Simulation summary

According to DFT (r2SCAN), MgNiSb (magnesium nickel antimonide) (space group Pnma) has an interband ε2 at 3 eV of 12 and an interband ε2 at 5 eV of 9.8.
According to r²SCAN+rVV10, SrSnS2 (strontium tin sulfide) (space group P2_1/c) has a formation energy per atom of -1.5 eV per atom.
At the DFT (r2SCAN) level, B2 C1 Co2 Pr1 (space group I4/mmm) shows a V/N of 12 Å³ per atom.
At the DFT (r2SCAN) level, Y2AuZn4Ga3 intermetallic (space group P-4m2) shows a G of 40.8 GPa, a Young's modulus (Y) of 107 GPa, a Poisson ratio (ν) of 0.31, a calculated density of 7.71 g cm⁻³, a B of 91.5 GPa and a universal anisotropic index of 0.18.
At the hybrid DFT (HSE06) level, BaLa2PtO5 (barium lanthanum platinum oxide) (space group P4/mbm) shows a theoretical smallest direct gap of 3.97 eV, a theoretical energy gap including spin-orbit interaction of 3.51 eV and a theoretical spin-orbit-corrected direct band-gap energy of 3.70 eV.
According to DFT (r2SCAN), TiVCu intermetallic (space group P4/nmm) (remark: metallic, and in good metals electrons carry most of the heat) has a bulk-to-shear modulus ratio of 2.04, a compressional wave velocity of 5.72 km s⁻¹, a sound velocity vT (shear mode) of 3.11 km s⁻¹, an average sound speed v_avg of 3.47 km s⁻¹, a θ_Debye of 429 K and a minimum phonon thermal conductivity of 1.1 W/(m·K).
According to DFT (r2SCAN), FeCoAs (space group P-62m) has a bulk modulus K of 161 GPa.
At the r²SCAN shifted to the HSE06 gap level, RbNbSi3O9 (space group P-6c2) shows a n∞ of 1.69, an optical permittivity ε_opt of 2.87, a refractive index at 589 nm of 1.72, a Δn(λ → ∞) of 0.039, a Δn at 589 nm of 0.046 and an Abbe's number of 37.
At the DFT (r2SCAN) level, CaYMg30O32 (space group P4/mmm) shows a formation energy per atom of -2.9 eV per atom.
At the DFT (r2SCAN) level, Mg3MnTa3N8 (space group R-3m) shows a V/N of 11 Å³ per atom.
According to DFT (r2SCAN), YAg3 (space group Pm-3n) has a spectral reflectance R(λ) at 450 nm of 58 %, a spectral reflectance R(λ) at 550 nm of 65 %, a spectral reflectance R(λ) at 633 nm of 64 % and a spectral reflectance R(λ) at 650 nm of 64 %.
According to r²SCAN+rVV10, SrLa5As6 (strontium lanthanum arsenide) (space group C2/m) has a bare conduction-electron plasma energy Ep of 2.39 eV, a minimum unscreened plasma energy over polarizations of 2.32 eV, an energy of the lowest plasmon mode of 10.44 eV, a solar absorptance of an opaque sample of 68 %, a visible light transmission (VLT) through a 10 nm film of 53 % and a hyperbolic bandwidth of 0.00 eV.